First-principles data

Within HSE06 hybrid DFT, NiMoF6 (R-3) is found to have a volume per atom of 13.6 Å³ per atom.
Bi4SbSc5 (Immm) was studied in GGA-PBEsol, where its mean density of states in a window of roughly ±0.2 eV centred on EF equals 0.204 states/eV per atom.
Within DFT-LDA, CuHgNaS4Si (I-4) is found to have a min. optical phonon freq. at Γ (imag. as negative) of 36.78 cm-1.
Ba2AlGeP (P21/m) was studied in HSE06 hybrid DFT, where its calculated Eg^dir equals 0.868 eV.
A free-standing 2D crystal of MoS3TeW (in-plane strain: +1.6%, biaxial) was studied in optB88-vdW, where its average electron effective mass equals 0.40 m_e.
Within PBEsol+D3(BJ), rock-salt FNa (Fm-3m) is found to have a hole conductivity effective mass (directional harmonic mean) of 2.296 m_e.
BaCaMnO4 (I4mm) (+1.5% uniaxial strain along [001]) was studied in r2SCAN meta-GGA, where its largest local spin magnetic moment μ_spin equals 2.561 Bohr magnetons.
Within TPSS, Rh3V (Pm-3m) is found to have an E_f of -0.38 eV atom⁻¹.